Computed values

amorphous HfO$_{2}$ film surface with an areal OH density of 6.7/nm², reaction O-[C3H9Si]* + ZrCl4 → O-ZrCl3* + [C3H9Si]Cl at a full inhibitor layer of (dimethylamino)trimethylsilane (bound by SiMe3(NMe2) + H* → SiC3H9* + C2H7N; 2.5 per nm²), 1.19 nm² supercell, gas pressure 10 Pa; transition-state theory on HSE06-D3(BJ)//r2SCAN+rVV10 (remark: not checked against measurements; one patch of a glass that a learned potential made; with estimated vibrations); log10 of the net rate per site in s⁻¹ at 150 °C, for this reaction in the absence of competing ones -2.7; log10 of the net rate per site in s⁻¹ at 250 °C, for this reaction in the absence of competing ones -0.4; log10 of the net rate per site in s⁻¹ at 350 °C, for this reaction in the absence of competing ones -0.5
methylated amorphous SiO2 (a model of SiOCH), with 2.8 Si-CH3 and 1.4 OH per nm², carrying the product of O-H* + Mo(NMe2)4 → O-Mo(NMe2)3* + HNMe2, H2 adsorbed, lateral cell area: 1.45 nm²; rev-vdW-DF2//r2SCAN+rVV10 (remark: not checked against measurements; a bond of the adsorbed molecule is much longer than in the gas; one patch of a glass that a learned potential made; the slab may have a lower form); molecular E$_{ads}$, negative for exothermic adsorption -0.21 eV
clean (111) surface of copper, reaction [C6H6N]* + Ru(EtCp)(NC4H4) → EtCp* + [C6H6N]Ru(NC4H4) (Ru(EtCp)(NC4H4) = (ethylcyclopentadienyl)(pyrrolyl)ruthenium) at a full inhibitor layer of aniline (bound by aniline → C6H6N* + ½ H2; 5.4 per nm²), 1.48 nm² supercell, gas pressure 10 Pa; transition-state theory on r2SCAN+rVV10 (remark: not checked against measurements; a higher saddle may lie on the way; a surface atom is drawn up, over an unknown barrier; no saddle was found; the products lie above the transition state; with estimated vibrations); log10 of the net rate per site in s⁻¹ at 150 °C, for this reaction in the absence of competing ones -53.4; log10 of the net rate per site in s⁻¹ at 250 °C, for this reaction in the absence of competing ones -42.6; log10 of the net rate per site in s⁻¹ at 350 °C, for this reaction in the absence of competing ones -35.3
bare TiN(100), reaction [C5H7O2]* + Ru(cymene)(chd) → [C5H7O2]Ru(cymene)* + chd (Ru(cymene)(chd) = (1,3-cyclohexadiene)(p-cymene)ruthenium) at a full inhibitor layer of acetylacetone (enol) (bound by Hacac → C5H7O2* + ½ H2; 3.4 per nm²), 1.78 nm² cell, gas at 10 Pa; transition-state theory on optB88-vdW//r2SCAN+rVV10 (remark: not checked against measurements; from a constrained structure, not a true saddle; its electronic state is in doubt; with estimated vibrations); Arrhenius activation energy of the reaction from the adsorbed state at 250 °C 5.46 eV; log10 of the forward rate constant from the adsorbed state (s⁻¹) at 250 °C -40.0
bare Ru(0001), reaction [C8H17S]* + Ru(tmm)(CO)3 → [C8H17S]Ru(tmm)(CO)2* + CO (Ru(tmm)(CO)3 = tricarbonyl(trimethylenemethane)ruthenium) at a full inhibitor layer of 1-octanethiol (bound by OctSH → C8H17S* + ½ H2; 5.7 per nm²), less one molecule per cell,, 1.57 nm² cell, gas at 10 Pa; transition-state theory on rev-vdW-DF2//r2SCAN+rVV10 (remark: not checked against measurements; from a constrained structure, not a true saddle; the reference layer relaxed to a lower form; the top may be a constrained point on the way into the layer; with estimated vibrations); log10 of the forward rate constant from the adsorbed state (s⁻¹) at 250 °C -1.4
clean (110) surface of tungsten, (tert-butylimido)tris(dimethylamido)tantalum adsorbed on a full inhibitor layer of butanethiol (bound by BuSH → C4H9S* + ½ H2; 6.1 per nm²), 1.48 nm² supercell, gas pressure 10 Pa; transition-state theory on r2SCAN+rVV10 (remark: not checked against measurements; with estimated vibrations); log10 of the equilibrium fractional coverage by the intact molecule at 250 °C, ignoring reactions -11.1